First-principles data

Crystal; Space group; measured; Functional; Remark; Result
BAs(110) [F-43m]/Lu2Ti2O7(110) [Fd-3m] stack; -; -; r²SCAN+rVV10 with HSE06 band edges; -; "valence-band offset (BAs minus Lu2Ti2O7) 3.30 eV; conduction-band offset (BAs minus Lu2Ti2O7) 0.780 eV"
P63/mmc BN(0001) on P63/mmc LiNbO2(0001); -; -; r²SCAN+rVV10 with HSE06 band edges; -; "valence-band offset (BN minus LiNbO2) -5.08 eV; conduction-band offset (BN minus LiNbO2) -1.92 eV"
Cr2AlC(0001) [P6_3/mmc] on a CaIn2P2(0001) [P6_3/mmc] substrate; -; -; r²SCAN+rVV10; this method failed a lab check: work of separation; work of separation 2.66 J m-2
GaP(100) [F-43m] on a Rh2O3(100) [Pbcn] substrate; -; -; r²SCAN+rVV10; -; "work of separation 2.55 J m-2; shortest interfacial contact distance 2.04 Å; interface dipole potential step ΔV -0.127 eV"
LaMg2(111) [Fd-3m] on a MgV2O6(201) [C2/m] substrate; -; -; r²SCAN+rVV10; this method failed a lab check: work of separation; work of separation 3.65 J m-2
CdMgS (Cd fraction 0.6875)/Hg0.6875Zn0.3125S0.875Te0.125 heterostructure (substrate: MgS0.4375Se0.5625(001)); -; -; HSE06 with spin–orbit coupling; -; "conduction-band offset (Hg0.6875Zn0.3125S0.875Te0.125 minus Cd0.6875Mg0.3125S) -1.00 eV; valence-band offset (Cd0.6875Mg0.3125S minus Hg0.6875Zn0.3125S0.875Te0.125) -0.938 eV; calculated bandgap of Cd0.6875Mg0.3125S 2.70 eV; calculated bandgap of Hg0.6875Zn0.3125S0.875Te0.125 0.759 eV"
Ta3Nb/ZrO2 interface; -; -; DFT (r2SCAN); a learned potential made the glass; "electrode work function (WF) after interface cleavage 3.97 eV; unrelaxed work of adhesion 3.55 J m-2"
Al(111) [Fm-3m] on a Li2O(111) [Fm-3m] substrate; -; -; r²SCAN+rVV10; -; "shortest interfacial contact distance 1.89 Å; interface dipole potential step ΔV 3.31 eV"
TiAlN2(001) [P4/mmm] [rock salt (100)] on an Y2GeO5(10-1) [C2/c] substrate; -; -; r²SCAN+rVV10; this method failed a lab check: work of separation; work of separation 1.52 J m-2
InSe(0001) [P6_3/mmc]/GaP(111)B [F-43m] stack; -; -; r²SCAN+rVV10 with HSE06 band edges; -; "valence-band offset (InSe minus GaP) -1.11 eV; conduction-band offset (InSe minus GaP) -2.20 eV"
Na2O(111) [Fm-3m] on a BiVO4(110) [C2/c] substrate; -; -; r²SCAN+rVV10; -; "work of separation 1.13 J m-2; shortest interfacial contact distance 2.07 Å; interface dipole potential step ΔV -1.59 eV"
Pm-3m LaMg(100) on I-4 ZnIn2Te4(100); -; -; r²SCAN+rVV10; -; "shortest interfacial contact distance 2.88 Å; interface dipole potential step ΔV -2.55 eV"
tetragonal pentatantalum trisilicide; -; formation enthalpy -335 kJ/mol (298 K); DFT (r2SCAN); -; E_f -0.62 eV per atom
Mo(110) [Im-3m] on a Tl(10-11) [P6_3/mmc] substrate; -; -; r²SCAN+rVV10; -; "work of separation 2.27 J m-2; shortest interfacial contact distance 2.92 Å; V_CPD 1.03 eV"
ML phosphorene on a TaN(100) electrode; -; -; r²SCAN+rVV10 with HSE06 band edges; "the sheet didn't stay whole; this method failed a lab check: a barrier's change between two contacts, against spectra"; "Schottky barrier height for electrons 0.387 eV; Schottky barrier height for holes 1.13 eV"
Sb2Te(0001) [P-3m1]/BaSiO3(001) [P2_12_12_1]; -; -; r²SCAN+rVV10 with HSE06 band edges; this method failed a lab check: a barrier's change between two metals on one substrate; "Schottky barrier height for electrons 3.98 eV; Schottky barrier height for holes 2.48 eV"
LaTaN3; P2_1/c, monoclinic; -; DFT (r2SCAN); -; E_f -1.37 eV per atom
BeS(110) [F-43m] on a Ba2OTe(001) [P4/nmm] substrate; -; -; r²SCAN+rVV10; -; "work of separation 0.444 J m-2; shortest interfacial contact distance 2.64 Å; interface dipole potential step ΔV 1.44 eV"
FeCoB2; Pmc21; -; DFT (r2SCAN); -; E_f -0.23 eV per atom
InN(10-10) [P6_3mc]/CaNb2O6(100) [Pbcn] stack; -; -; r²SCAN+rVV10 with HSE06 band edges; -; "valence-band offset (InN minus CaNb2O6) 1.79 eV; conduction-band offset (InN minus CaNb2O6) -2.81 eV"
AlGaAs (Al fraction 0.1875)/In0.0625Al0.3125Ga0.625P heterostructure (substrate: In0.375Ga0.625P(001)); -; -; HSE06 with spin–orbit coupling; -; "conduction-band offset (In0.0625Al0.3125Ga0.625P minus Al0.1875Ga0.8125As) -0.136 eV; valence-band offset (Al0.1875Ga0.8125As minus In0.0625Al0.3125Ga0.625P) 0.488 eV; calculated bandgap of Al0.1875Ga0.8125As 1.58 eV; calculated bandgap of In0.0625Al0.3125Ga0.625P 1.93 eV"
Ge2ON2(010) [Cmc2_1]/PbSe(100) [Fm-3m] stack; -; -; r²SCAN+rVV10 with HSE06 band edges; -; "valence-band offset (Ge2ON2 minus PbSe) -2.05 eV; conduction-band offset (Ge2ON2 minus PbSe) 2.10 eV"
T2-Ta5SiB2; I4/mcm, tetragonal; -; DFT (r2SCAN); -; calculated bandgap energy 0.00 eV
P63mc InN(10-10) on Fm-3m LiCl(100); -; -; r²SCAN+rVV10 with HSE06 band edges; -; "valence-band offset (InN minus LiCl) 1.79 eV; conduction-band offset (InN minus LiCl) -5.42 eV"